Simulation summary

HSE06 on r2SCAN+rVV10 geometries predicts that PbSnO3 (structure type: defect pyrochlore) (unstressed) (remark: not checked against measurements; the defect-pyrochlore cell's phonons weren't tested) has an energy difference ΔE relative to the perovskite structure of 115.3 meV per formula unit.